DFT results

SrPbTiSnO6 (R3m, #160) by MACE-MPA-0 (machine-learned potential) -> E_form -2.41 eV per atom
WNbO4 (P-421m) by GGA-PBE -> E_form -2.19 eV per atom
orthorhombic magnesium silicon nitride by TPSS (remark: doubtful: it includes the strain energy of another functional's geometry) -> E_form -1.26 eV per atom
Y3Ag3PbSi2 (P-6, #174) by GGA-PBE -> E_form -0.52 eV per atom
tetragonal tin(II) oxide by SevenNet-0 (machine-learned potential) (remark: doubtful: it includes the strain energy of another functional's geometry) -> E_form -1.30 eV per atom [measured: formation enthalpy = -285.8 kJ/mol (romarchite)]
Mo6CoNiB6 (C2/m, #12) by AM05 (remark: doubtful: it includes the strain energy of another functional's geometry) -> E_form -0.59 eV per atom
WMoC (R3m, #160) by PW91 (remark: doubtful: it includes the strain energy of another functional's geometry) -> E_form -0.07 eV per atom
4H-niobium(IV) selenide, free-standing 2D crystal, 1 layer thick by optB88-vdW (remark: doubtful: it includes the strain energy of another functional's geometry) -> E_form -0.79 eV per atom